formula	space group	system	method	remark	result
rock-salt magnesia	-	magnesium-site gallium, charge 0, spin 1/2, about Oh symmetry, nucleus: Mg with 6 O at 2.10 to 2.11 Å, 5.16 Å from the atom with the most spin, mean of 24 alike	DD-PBE0 on HSE06 geometries	this charge is never the stable one	²⁵Mg quadrupolar coupling constant C_Q 0.16 MHz; N↑ − N↓ in the atom's Voronoi cell 0.000 electrons
ordered Hf0.5Zr0.5O2	#7	zirconium-site yttrium paired with hafnium-site lanthanum, polar orthorhombic phase, Hf and Zr in alternate (001) planes, charge -1, spin 1/2, about C1 symmetry	DD-PBE0 on HSE06 geometries	this charge is never the stable one; the defect's images may have set the spin's place	total hafnium spin population -0.03 electrons; total lanthanum spin population 0.01 electrons; total oxygen spin population 1.03 electrons; total yttrium spin population 0.00 electrons; total zirconium spin population -0.01 electrons
amorphous In-Ga-Zn oxide (In:Ga:Zn = 3:2:1)	-	O atom (bonded to 2 In and 1 Ga; 2.82 Å from the defect) at interstitial H (charge -1; as a hydroxyl; nearest metals Ga at 2.3 Å, In at 2.3 Å, In at 2.6 Å, In at 2.9 Å and Ga at 2.9 Å)	DFT-r2SCAN	not checked against measurements; a learned potential made the glass; it may ionize in a larger cell; metals trap two of the electrons, and in HSE06 such forms are almost never as stable as charge +1; without the cell's charged background, about 0.2 eV higher per unit of positive charge; with the core hole its sign may differ	initial-state O 1s core-level binding energy shift relative to the O average in the defect-free film -0.34 eV; defect-induced initial-state shift in the O 1s binding energy of the same atom -0.03 eV
the reaction SiH3N(CH3)2* → N(CH3)2* + SiH3* on Ni-terminated δ-Ni2Si(100) (axes b < a < c) precovered with 5.7 CO per nm²	-	1.05 nm² cell	RPBE//rev-vdW-DF2	the layer rearranges into a higher form than its reference, and a lower one may exist; an adsorbed state may be short-lived; it may split as it lands; only an estimate, as no saddle converged	barrier height from the adsorbed reactant to the transition state 1.54 eV
Ga-Zn-O in the amorphous phase (Ga:Zn at. ratio 2:1)	-	O atom (neighbours Ga at 1.90 Å (which has 4 O), Ga at 1.91 Å (5 O), Ga at 1.94 Å (3 O); 3.02 Å from the defect) at an O vacancy holding one H (charge 0; as H on metal; the missing O was bonded to 2 Ga and 2 Zn; nearest metals Zn at 1.9 Å, Ga at 2.0 Å, Zn at 2.4 Å, Ga at 2.4 Å and Zn at 3.4 Å)	HSE06 on r²SCAN geometries	a learned potential made the glass; it may ionize in a larger cell; this form is never the stable one in HSE06	N_s↑ − N_s↓ in the atom's PAW sphere 0.012 electrons; n_p↑ − n_p↓ within the atomic PAW sphere 0.040 electrons
cubic molybdenum (Mo)	#229	cleavage fracture on a (100) plane decorated with P_Mo substitutional defects, 2.52 P per nm² or 1 per 4 primitive cells of the plane, neutral cell, cut between atomic planes 1.58 Å apart	PBEsol on rescaled r²SCAN geometries	not checked against measurements; may be of another magnetic state	relaxed W_sep (total for the two surfaces) 6.27 J m-2
reaction SiH2I2* → SiHI2* + H* on Si-terminated TaSi2(10-12) precovered with 7.9 CH3O per nm²	-	1.53 nm² cell	RPBE//rev-vdW-DF2	the layer has a lower arrangement that the search missed; the surface itself rearranges; counts from the reactant's rearranged layer; the top may be too high, as its layer is in a higher form than the reactant's; the search may have missed a lower arrangement of the layer; may include a further rebuilding of the surface; it binds differently on the clean surface; the clean surface's value is doubtful	ΔE_a,app (covered − clean), with gas-phase reference states 3.03 eV
Mo vacancy near the amorphous SiO2/monolayer MoS2 interface	-	3.1 Å into the monolayer MoS2 from interface 1, at a site bonded to 6 S	HSE06+D3(BJ)	one site in one model; includes a wider rearrangement of the stack; the carrier is trapped on other atoms nearby; a broken-symmetry spin state; this method missed its lab check	defect effective U parameter centered on charge state 0 0.97 eV; defect effective U parameter centered on charge state -1 0.27 eV
NH2 on a GaN(0001) slab with 75% as many F as top Ga atoms	-	coverage 0.95 per nm², intact	r²SCAN+rVV10	the slab has an unscreened polarization field; a bond of the surface opens	net QTAIM charge of the adsorbate 0.14 e; VL shift upon adsorption -0.55 eV; absolute Hirshfeld spin moment of the adsorbate 0.88 μ_B
SiH2I adsorbate on the Si-terminated (011) surface of PtSi (axis setting b < a < c) precovered with 6.3 I atoms per nm²	-	1.58 nm² cell	rev-vdW-DF2	the surface itself rearranges	d_min(Si_ads-Si_surf) 2.37 angstrom; longest silicon-hydrogen bond length in the adsorbate 1.49 angstrom; adsorbate Si–I bond length 2.49 angstrom
pristine (100)-oriented Si0.5Ge0.5 surface with p(2×2)-ordered asymmetric dimers	-	one impact of a neutral 50 eV Ar atom, incident at 55° from the normal, on a line that passes 1.65 Å from Ge at the top and 1.99 Å from Ge 1.5 Å below the top, slab at 0 K, depths below the host's highest atom, negative above it	r²SCAN molecular dynamics	one trajectory, not a mean	depth coordinate of the projectile at time 121.2 fs -4.27 angstrom
bare cubic TaN(100), distorted	-	Si atom (bonded to 2 H and 2 Cl, and to N of the surface) of intact adsorbed SiH2Cl2, coverage 0.65 per nm²	PBEsol ΔSCF on r²SCAN+rVV10 geometries	its lab check passed, but had no case like this; the thin slab distorts; the surface is metastable, as it has a lower form; the slab is probably too thin, so it may be 0.4 eV off; at best metastable, as a reacted form is lower	Si 2p3/2 binding energy (referenced to the Fermi level, calibrated to one measured line) 101.96 eV
adsorbate-free RuAl(110)	-	ordered monolayer of the phosphonic acid C11H23O3P (R-PO(OH)2 → RPO3H* + ½ H2, R = undec-10-enyl), 3.99 molecules per nm², 1 per cell	BEEF-vdW on rev-vdW-DF2 geometries	not checked against measurements; r2SCAN+rVV10's magnetism here may be an artefact	average reaction energy per adsorbate (uncoated surface and gas as reference, negative = favourable) -2.01 eV; Φ_bare 4.90 eV
InAlP2 (P-4m2) at a substitutional Sn doping level of 1.4×10²¹/cm³ (12.5% of In positions)	-	ordered alloy, periodic array of neutral dopants, at the undoped r2SCAN lattice, no spin-orbit coupling	DFT-r2SCAN	not checked against measurements	change in VBM energy due to doping, with the host atom cores as reference -0.063 eV; fraction of spectral weight preserved at the valence band edge 98 %; Sn contribution to the valence band maximum 1.1 %; valence-band-edge spin splitting ΔE_v (minority − majority) 0.003 eV; shift of the conduction band minimum on doping, referenced to the host atomic cores -0.117 eV; Bloch spectral weight of the CB edge 99 %
the aqueous oxidation of the In-P bond of In(OH)2(H2O)-PH2 (a cluster model of InP) by H2O2	-	1 further explicit water, etchant at 1 mol/L, multistep oxidation	ωB97M-V/C-PCM//B3LYP-D4	this method missed its lab check; probably too high, as this functional overestimates saddles with a long O-O bond; the metal has fewer neighbors than in many solids, so may react far more easily than its film; the metal may hold too few waters; ωB97M-V's barriers on metals are below measured ones	Δ‡G at 25 °C (greatest increase from the reactants or any preceding local minimum) 127.4 kJ/mol; log₁₀(k_TST/s⁻¹) per bond (25 °C, [etchant] = 1 M) -9.5
the reaction N2H4* → 2 NH2* on Ir(111) precovered with 7.8 CO per nm²	-	1.03 nm² cell	r²SCAN+rVV10//rev-vdW-DF2	the same calculation in rev-vdW-DF2 missed its lab check on clean surfaces' barriers; the layer rearranges into a higher form than its reference, and a lower one may exist; any barrier to entering the layer is left out; the saddle is mainly another motion than the bond's breaking	saddle-point energy with respect to the gaseous reactant -1.03 eV
a-HfO2/1L-WSe2 heterostructure	-	added F atom (bonded to 1 Hf at 1.91 Å; at the interface) at a Se vacancy with added 2 F (charge -2; 1.2 Å into the monolayer WSe2 from the interface) in a stack	HSE06 ΔSCF on HSE06+D3(BJ) geometries	atoms' shifts narrowly missed their lab check; one small model of the interface	F 1s binding energy referenced to the valence band maximum of monolayer WSe2, single-line calibrated 682.81 eV
zinc-blende ZnS	-	zinc-site gold, net spin 1 μB at charge 0 and 0 μB at charge -1	DFT-HSE06	from an extrapolated curve; such barriers missed their lab check, and real ones can be far lower	classical barrier to hole trapping by the defect in charge state -1, from configuration-coordinate curves 0.58 eV
BBr3···PH3 precursor complex on the gas-phase protolysis pathway to BBr2PH2 + HBr	-	singlet	ωB97M-V//ωB97X-D3(BJ)	not checked against measurements	relative enthalpy at 298 K (vs. separated reactants) -41.9 kJ/mol
amorphous In-Ga-Zn oxide (In:Ga:Zn = 2:1:3)	-	O atom (bonded to 3 In; 3.38 Å from the defect) at interstitial H (charge -1; as a hydroxyl; nearest metals Zn at 2.5 Å, In at 2.7 Å, Zn at 2.7 Å, Zn at 2.8 Å and In at 3.1 Å)	HSE06 on r²SCAN geometries	such values missed their lab check; a learned potential made the glass; metals trap two of the electrons, and in HSE06 such forms are almost never as stable as charge +1; includes a lasting rearrangement of the glass	¹⁷O quadrupolar coupling constant C_Q 4.67 MHz
Sc_Hf point defect close to the interface of amorphous HfO2 on amorphous InGaZn4O7	-	0.7 Å into the amorphous HfO2 from interface 1, at a site bonded to 5 O	DFT-r2SCAN	one site in one model; involves a charge at which the stack's own anions bond to each other; the same calculation in HSE06 missed its lab check	(+1/-1) charge transition level above the a-InGaZn4O7 VBM 0.58 eV
layered hexagonal (held flat) GaN with Zn on 25% of the cation sites and Mo on 8.33% of the cation sites	-	stress-free, one quasi-random Ga32Zn12Mo4N48 cell	DFT-r2SCAN	the same calculation in HSE06 missed its lab check; a structure wasn't relaxed in its final electronic state	calculated electronic band gap (counting any defect levels) 0.24 eV
pristine Cu2O (111) facet	-	N atom (bonded to 2 C, and to Cu of the surface) of intact adsorbed pyridine, coverage 0.81 per nm²	r²SCAN on r²SCAN+rVV10 geometries	another termination may be more stable; the surface is metastable, as it has a lower form; includes a rearrangement of the slab	Bader effective charge of nitrogen in the ground state -1.30 e
amorphous 1:4:1 indium-gallium-zinc oxide	-	O atom (bonded to 1 In and 2 Ga; 3.07 Å from the defect) at interstitial H (charge -1; as H on metal; nearest metals In at 1.8 Å, In at 3.0 Å, Ga at 3.1 Å, Ga at 3.2 Å and Ga at 3.2 Å)	LAK on r²SCAN geometries	such values missed their lab check; a learned potential made the glass; usually not the lowest form at this charge; includes a lasting rearrangement of the glass	¹⁷O quadrupolar coupling constant C_Q 4.81 MHz